Calculated properties

r²SCAN gives RhAuGa3 (P3m1) a shear modulus of 43 GPa and a Young's modulus of 116 GPa.

r²SCAN, against HSE06's band edges predicts that H_i in NaCl-type CaTe has a defect's donor level, below the conduction-band bottom of 1.20 eV, a defect's acceptor level, above the valence-band top of 1.14 eV, a defect's deepest level, from the nearer band edge of 1.14 eV and a formation energy of interstitial H⁺ at the valence-band top of 1.19 eV.

HSE06 gives Ga3O4F (P-3) a theoretical band gap of 4.8 eV.

r²SCAN predicts that the (103) surface of ScTi2N2 (Immm) has a surface energy of 1.6 J/m2.

r²SCAN predicts that the r-BN(11-26) surface has a surface energy of 3.0 J/m2.

r²SCAN predicts that the GaInHgSe2S2(110) surface (C2) has a surface energy of 0.4 J/m2.

r²SCAN+rVV10 predicts that Sn3CaNaGeAs4 (R3m) has a depth of a free layer's highest filled level below the vacuum's of 4.54 eV, a step in the vacuum level across a free layer of 0.49 eV, a theoretical excess of a free layer's band gap over the crystal's of 0.00 eV, a net moment of a free layer of 0 μB per nm² and an exfoliation energy of 68.6 meV/Å².

r²SCAN gives the orthorhombic TiY2O5(010) surface a surface energy of 1.2 J/m2.

r²SCAN predicts that the (111) surface of Zn(NO3)2 (Pa-3) has an ionization energy of 8.1 eV.

r²SCAN+rVV10 gives the Ni-Au-Ga compound NiAuGa (P4mm) a net moment of 0.0 μB/atom.

r²SCAN predicts that NaBa2BiSe (P63/mmc) has a shear modulus of 19 GPa and a Young's modulus of 46 GPa.

r²SCAN predicts that MoAlGa6In8F32 (C2/m) has a volume of 16 Å³/atom.

r²SCAN+U+rVV10 predicts that CuPd(HCO3)(NO3)3 (P2_1) has a bulk modulus of 15 GPa.

r²SCAN predicts that the (001) facet of Sr-Ni-Cu compound Sr3NiCu2 (Pnma) (ISPIN = 1) has a work function of 2.5 eV.

r²SCAN+rVV10 gives the C12As4N12BrF31(012) surface (P1) a surface energy of 0.1 J/m2.

HSEsol gives Bi3AsSe3 (P2_1/m) a theoretical band gap of 0.7 eV.

r²SCAN+rVV10 predicts that barium oxide (Ba2O) (Ibam) has a density of 3.32 g/cm³, an energy above competing phases of 10 meV/atom, a cohesive energy of 4.31 eV/atom and a states at Fermi level of 0.57 per eV per atom.

r²SCAN+rVV10 predicts that indium phosphide (InP) (Pnnm) has a theoretical band gap of 1.2 eV. As measured, InP (zinc blende, F-43m) has a band gap of 1.34 eV (300 K).

r²SCAN gives MnNb11As2Te14 (Pm) a bulk modulus of 56 GPa.

r²SCAN predicts that sodium calcium cobalt nitride (Na5Ca7Co4N12) (Pm) (remark: the magnetic order is undecided) has a net moment of 0.0 μB/atom.

r²SCAN predicts that platinum titanium nitride (Pt2Ti13N12) (R-3m) has a net moment of 0.0 μB/atom.

r²SCAN predicts that the BaSi2O2N2(100) surface (Pbcn) (against: ZnO) has a semilocal ionisation energy of 2.56 eV and a semilocal electron affinity of -0.96 eV.

r²SCAN predicts that iron germanide (Fe7Ge4) (R-3m) has a volume of 13 Å³/atom.

HSE06 gives In32Tl2Se15S31 (Pm) a net moment of 0.0 μB/atom.